- C6H6MnO6S (Pnma): r²SCAN+rVV10 mean combined spin moment of each Mn atom and the polarization it induces 5 Bohr magnetons
- MgMnO3 (Pnma): r²SCAN+U mean combined spin moment of each Mn atom and the polarization it induces 3 Bohr magnetons
- Ba2CaReO6 (P-1): DFT-r2SCAN mean combined spin moment of each Re atom and the polarization it induces 1 Bohr magnetons
- Ca2Fe2P2N (C2/m): DFT-r2SCAN mean combined spin moment of each Fe atom and the polarization it induces 3.12 Bohr magnetons